Compound  Case  Method  Remark  Partial charge on the product's hafnium atom (Hirshfeld scheme) [e]  Hirshfeld (stockholder) charge on the silicon atom at the site of reaction in the product [e]
gas-phase reaction Hf(N(CH3)2)3Cp + cyclo[OSiH2OSiH2] → Hf(OSiH2OSiH2N(CH3)2)(N(CH3)2)2Cp  second reactant: a molecular model of a siloxane ring of two Si; surface modeled: silica  ωB97X-D3(BJ)  -  0.66  0.42
gas-phase reaction Hf(CH3)2Cp2 + cyclo[NHSiH2NHSiH2] → Hf(NHSiH2NHSiH2CH3)(CH3)Cp2  second reactant: a molecular model of a silazane ring of two Si; surface modeled: silicon nitride  ωB97X-D3(BJ)  -  0.56  0.36
gas-phase reaction HfCpCl3 + cyclo[OSiH2OSiH2OSiH2] → Hf(OSiH2OSiH2OSiH2Cl)CpCl2  second reactant: a molecular model of a siloxane ring of three Si; surface modeled: silica  ωB97X-D3(BJ)  -  0.63  0.43
gas-phase reaction HfCp2Cl2 + cyclo[OSiH2OSiH2] → Hf(OSiH2OSiH2Cl)Cp2Cl  second reactant: a molecular model of a siloxane ring of two Si; surface modeled: silica  ωB97X-D3(BJ)  -  0.58  0.43
the gas-phase reaction HfCpCl3 + cyclo[NHSiH2NHSiH2] → Hf(NHSiH2NHSiH2(cyclo[CHCHCHCHCH]))Cl3  second reactant: a molecular model of a silazane ring of two Si; surface modeled: silicon nitride  ωB97X-D3(BJ)  the new group bends back onto the metal, which a surface may not allow  0.64  0.38
the gas-phase reaction Hf(CH3O)3Cp + Si(O)(OSiH3)2 → Hf(OSi(OCH3)(OSiH3)2)(CH3O)2Cp  second reactant: a molecular model of a silanone, which is an Si=O; surface modeled: silica  ωB97X-D3(BJ)  -  0.75  0.57
the gas-phase reaction HfCpCl3 + cyclo[OSiH2OSiH2] → Hf(OSiH2OSiH2(cyclo[CHCHCHCHCH]))Cl3  second reactant: a molecular model of a siloxane ring of two Si; surface modeled: silica  ωB97X-D3(BJ)  -  0.70  0.42